DFT results

Ge3Sn2S2Te3 (R3m) was studied in PET-OMat-S (machine-learned potential), where its second-order elastic constant C44 equals 20.15 GPa, its Poisson's ratio (Hill) equals 0.284, its polycrystalline longitudinal elastic wave velocity v_l equals 3.069 km s⁻¹, its speed of sound (shear waves, polycrystal) equals 1.686 km s⁻¹ and its Debye temperature from elastic constants equals 186.1 K. Within DFT (PBEsol), RhIn2 (Fm-3m, No. 225) is found to have a second-order elastic constant C44 of 31.74 GPa, a Poisson's ratio (Hill) of 0.367, a polycrystalline longitudinal elastic wave velocity v_l of 4.114 km s⁻¹, a speed of sound (shear waves, polycrystal) of 1.884 km s⁻¹ and a Debye temperature from elastic constants of 230.2 K. Within PET-OMat-S (machine-learned potential), CdZn4SSe4 (I-4m2, No. 119) is found to have a second-order elastic constant C44 of 33.25 GPa, a Poisson's ratio (Hill) of 0.304, a polycrystalline longitudinal elastic wave velocity v_l of 4.203 km s⁻¹, a speed of sound (shear waves, polycrystal) of 2.229 km s⁻¹ and a Debye temperature from elastic constants of 256.9 K. Within PET-OMat-S (machine-learned potential), Ti3HfCN3 (P4/mmm) is found to have a second-order elastic constant C44 of 142.2 GPa, a Poisson's ratio (Hill) of 0.235, a polycrystalline longitudinal elastic wave velocity v_l of 7.899 km s⁻¹, a speed of sound (shear waves, polycrystal) of 4.651 km s⁻¹ and a Debye temperature from elastic constants of 703.2 K. Sc5Pt4Hg (P4/mmm, No. 123) was studied in MACE-MPA-0 (machine-learned potential), where its second-order elastic constant C44 equals 51.61 GPa, its Poisson's ratio (Hill) equals 0.348, its polycrystalline longitudinal elastic wave velocity v_l equals 3.892 km s⁻¹, its speed of sound (shear waves, polycrystal) equals 1.881 km s⁻¹ and its Debye temperature from elastic constants equals 237.2 K. Within MACE-MPA-0 (machine-learned potential), MnFe8Co3Pd4 (P4mm, No. 99) is found to have a second-order elastic constant C44 of 104.2 GPa, a Poisson's ratio (Hill) of 0.326, a polycrystalline longitudinal elastic wave velocity v_l of 5.119 km s⁻¹, a speed of sound (shear waves, polycrystal) of 2.603 km s⁻¹ and a Debye temperature from elastic constants of 370.9 K. LaPdCuZn (R3m, No. 160) was studied in PET-OMat-S (machine-learned potential), where its second-order elastic constant C44 equals 20.92 GPa, its Poisson's ratio (Hill) equals 0.330, its polycrystalline longitudinal elastic wave velocity v_l equals 3.730 km s⁻¹, its speed of sound (shear waves, polycrystal) equals 1.879 km s⁻¹ and its Debye temperature from elastic constants equals 229.6 K. SrPdCu4 (P-6m2, No. 187) was studied in PET-MAD-S 1.6 (machine-learned potential), where its second-order elastic constant C44 equals 44.11 GPa, its Poisson's ratio (Hill) equals 0.301, its polycrystalline longitudinal elastic wave velocity v_l equals 4.152 km s⁻¹, its speed of sound (shear waves, polycrystal) equals 2.214 km s⁻¹ and its Debye temperature from elastic constants equals 291.0 K. Within PET-OMat-S (machine-learned potential), V3Cr3Ge2 (R32, No. 155) is found to have a second-order elastic constant C44 of 106.7 GPa, a Poisson's ratio (Hill) of 0.276, a polycrystalline longitudinal elastic wave velocity v_l of 6.816 km s⁻¹, a speed of sound (shear waves, polycrystal) of 3.794 km s⁻¹ and a Debye temperature from elastic constants of 539.3 K. L12 TiPd3 (Pm-3m, No. 221) was studied in DFT (PBEsol), where its second-order elastic constant C44 equals 127.1 GPa, its Poisson's ratio (Hill) equals 0.289, its polycrystalline longitudinal elastic wave velocity v_l equals 5.721 km s⁻¹, its speed of sound (shear waves, polycrystal) equals 3.117 km s⁻¹ and its Debye temperature from elastic constants equals 424.9 K. Within BEEF-vdW, Pd2CuGe (Fm-3m) is found to have a second-order elastic constant C44 of 53.41 GPa and a Poisson's ratio (Hill) of 0.435. Ti8Co3Ag (P4/mmm, No. 123) was studied in EAM (force field), where its second-order elastic constant C44 equals 73.58 GPa, its Poisson's ratio (Hill) equals 0.359, its polycrystalline longitudinal elastic wave velocity v_l equals 5.309 km s⁻¹, its speed of sound (shear waves, polycrystal) equals 2.491 km s⁻¹ and its Debye temperature from elastic constants equals 331.3 K.